DFT results

With r2SCAN, we obtain for hexagonal Y6NiAl2 [P-62m] (remark: metallic, and in good metals electrons carry most of the heat) a Pugh ratio (K/G) of 1.86, a longitudinal elastic wave velocity (v_l) of 4.67 km/s, a v_t of 2.61 km/s, an average sound velocity of 2.91 km/s, a Θ_D of 290 K and an amorphous limit of the lattice thermal conductivity of 0.62 W/m-K.